| Compound | Space group | System | Functional | Result |
|---|---|---|---|---|
| Y3Te2Se | P-3m1 | - | PET-OMat-S (machine-learned potential) | lowest Γ-point phonon frequency excluding acoustic modes (imaginary reported as negative) 83.16 cm^-1 |
| cubic intermetallic SrMg2In | F-43m | - | DFT-HSE06 | lowest Γ-point phonon frequency excluding acoustic modes (imaginary reported as negative) 108.1 cm^-1 |
| Sr2Ni2Si5Ge | Amm2 | at 2 GPa | DFT-r2SCAN | lowest Γ-point phonon frequency excluding acoustic modes (imaginary reported as negative) 111.7 cm^-1 |
| rhombohedral GeSc2Se4 | R3m | - | r2SCAN+rVV10 | lowest Γ-point phonon frequency excluding acoustic modes (imaginary reported as negative) 29.45 cm^-1 |
| trigonal intermetallic Co2AuSn2 | P3m1 | P = 3 GPa | PET-OMat-S (machine-learned potential) | lowest Γ-point phonon frequency excluding acoustic modes (imaginary reported as negative) 85.69 cm^-1 |
| tetragonal beryllium lead antimonide BePbSb2 | I-42d | (100)-plane biaxial strain: +2%, cell clamped out of plane | DFT-PBEsol | lowest Γ-point phonon frequency excluding acoustic modes (imaginary reported as negative) 42.86 cm^-1 |
| AgHgSbO4 | I-4 | - | DFT-PBEsol | lowest Γ-point phonon frequency excluding acoustic modes (imaginary reported as negative) -40.42 cm^-1 |
| Ge7STe6 | R-3m | on the lattice of Sn7STe6 | DFT-r2SCAN | lowest Γ-point phonon frequency excluding acoustic modes (imaginary reported as negative) -172.1 cm^-1 |
| Cd4SnS3Se2 | Imm2 | - | PET-OMAD-S (machine-learned potential) | lowest Γ-point phonon frequency excluding acoustic modes (imaginary reported as negative) 43.82 cm^-1 |
| monoclinic Mg3PI3 | Pm | - | DFT-PBEsol | lowest Γ-point phonon frequency excluding acoustic modes (imaginary reported as negative) 26.83 cm^-1; relative permittivity ε_r (electronic contribution, averaged over directions) 4.504; long-wavelength index of refraction (isotropic average) 2.122 |
| tetragonal intermetallic MoIr2Al | P4/mmm | using the MoNi2Al cell parameters | DFT-r2SCAN | lowest Γ-point phonon frequency excluding acoustic modes (imaginary reported as negative) 143.8 cm^-1 |
| CaRhO6I | P312 | - | DFT-r2SCAN | lowest Γ-point phonon frequency excluding acoustic modes (imaginary reported as negative) 182.0 cm^-1; relative permittivity ε_r (electronic contribution, averaged over directions) 4.603; long-wavelength index of refraction (isotropic average) 2.146; birefringence n_∥ − n_⊥ relative to the optic axis -0.524 |